At the r2SCAN+rVV10 level, Sn(100) on a rhombohedral BaTiO$_3$(11$\bar{2}$0) substrate shows a shortest distance across of 2.14 Å and an interface dipole of 0.618 eV.

At the r2SCAN+rVV10 with HSE06 band edges level, the rhombohedral CuAlO$_2$(01$\bar{1}$2)/PbZrO$_3$(001) heterojunction shows a valence offset (film less substrate) of 1.47 eV and a conduction offset (film less substrate) of 1.44 eV.

According to r2SCAN+rVV10 with HSE06 band edges, bcc W(110) on Ca$_3$SnO(110) (remark: this method failed a lab check: a barrier's change between two metals on one substrate) has an electron barrier of 0.439 eV and a hole barrier of -0.198 eV.

At the r2SCAN+rVV10 level, Cu$_3$Au(111) deposited on Ta-terminated Ta$_2$N(10$\bar{1}$1) (ε-Fe2N structure) shows a work of separation of 3.77 J/m², a work of adhesion (at most twice the metal's surface energy) of 3.26 J/m², a contact angle of 0 degrees and a spacing of 1.67 Å.

According to r2SCAN+rVV10, AgAlO$_2$(10$\bar{1}$0) on a tetragonal BaTiO$_3$(110) substrate has a work of separation of 0.769 J/m², a shortest distance across of 1.98 Å and an interface dipole of 1.21 eV.

According to r2SCAN+rVV10 with HSE06 band edges, the In$_2$O$_3$(100)/BaNiF$_6$(10$\bar{1}$0) heterojunction has a valence offset (film less substrate) of 2.51 eV and a conduction offset (film less substrate) of 1.13 eV.

According to r2SCAN+rVV10, the ZrC(100)/ML WS$_2$ contact has a unrelaxed work of separation of 0.498 J/m², a spacing of 3.11 Å, a work function of the contact of 3.98 eV and a change of vacuum level on adding the sheet of 0.140 eV.

At the r2SCAN+rVV10 with HSE06 band edges level, Re(10$\bar{1}$1) on SrAl$_4$O$_7$(110), coincidence cell 2 (remark: this method failed a lab check: a barrier's change between two metals on one substrate) shows an electron barrier of 1.66 eV and a hole barrier of 3.93 eV.

At the r2SCAN+rVV10 with HSE06 band edges level, monolayer PtSe2 on ZrSiS (remark: this method failed a lab check: a barrier's change between two contacts, against spectra) shows an electron barrier of 0.827 eV and a hole barrier of 0.914 eV.

According to r2SCAN+rVV10 with HSE06 band edges, CoSi(110) on InP(110) (remark: this method failed a lab check: a barrier's change between two metals on one substrate) has an electron barrier of 0.207 eV and a hole barrier of 1.17 eV.

According to DFT (r2SCAN), zirconium titanium carbide (ZrTiC) in C2/m has a shear modulus of 68 GPa and a Young's modulus of 173 GPa.

According to r2SCAN+rVV10, VH$_2$(110) on a tetragonal GeO$_2$(110) substrate (remark: this method failed a lab check: work of separation) has a work of separation of 1.86 J/m².

According to r2SCAN+rVV10, LaOBr on GeI2 has a binding energy of 9.80 meV/Å², a spacing of 3.64 Å and an interface dipole of -0.0209 eV.

At the r2SCAN+rVV10 level, Rh(001) deposited on SiO$_2$(0001) (quartz structure) (remark: this method failed a lab check: a work of adhesion's change between two substrates) shows a work of separation of 0.380 J/m², a work of adhesion (at most twice the metal's surface energy) of 0.381 J/m² and a contact angle of 151 degrees.

According to r2SCAN+rVV10, 1T'-MoTe$_2$(001) on a rhombohedral MoS$_2$(0001) substrate has a shortest distance across of 3.52 Å and an interface dipole of -0.117 eV.

At the r2SCAN+rVV10 level, Li(110) on a Hf$_2$S(0001) substrate shows a work of separation of 2.74 J/m², a shortest distance across of 2.26 Å and a contact potential of -2.65 eV.

According to r2SCAN+rVV10, Fd-3m Ca2Nb2O7(110) on F-43m GaSb(110) has a work of separation of 0.383 J/m² and a shortest distance across of 1.94 Å.

At the r2SCAN+rVV10 with HSE06 band edges level, the InTaO$_4$(010)/PtF$_4$(010) heterojunction shows a valence offset (film less substrate) of 1.41 eV and a conduction offset (film less substrate) of 3.47 eV.

At the DFT (r2SCAN) level, Al$_3$Cr on amorphous Al$_2$O$_3$ (remark: a learned potential made the glass; this method failed a lab check: effective work function on HfO₂) shows an effective work function of 3.58 eV.

At the r2SCAN+rVV10 level, Pt(110) on a LuTaO$_4$(010) substrate shows a shortest distance across of 2.07 Å and an interface dipole of 0.464 eV.

According to r2SCAN+rVV10 with HSE06 band edges, Fm-3m LaSb(100) on P63/mmc WSe2(0001) (remark: this method failed a lab check: a barrier's change between two metals on one substrate) has an electron barrier of 0.342 eV and a hole barrier of 1.07 eV.

According to r2SCAN+rVV10, Pmmn Cu3Al(021) on P63/m Si3N4(10-10) has a shortest distance across of 1.90 Å and an interface dipole of -0.580 eV.

At the r2SCAN+rVV10 with HSE06 band edges level, the SnO$_2$(110)/In$_2$Ge$_2$O$_7$(010) heterojunction shows a valence offset (film less substrate) of -0.196 eV and a conduction offset (film less substrate) of -1.22 eV.

At the r2SCAN with HSE06 band edges level, Zr on Si(001) shows an electron barrier of -0.0223 eV and a hole barrier of 1.14 eV. Experiment gives Zr on Si a Schottky barrier for electrons of 0.55 eV (n-type, approximate typical value) and a Schottky barrier for holes of 0.55 eV ((111) face, p-type, polycrystalline contact, photoresponse).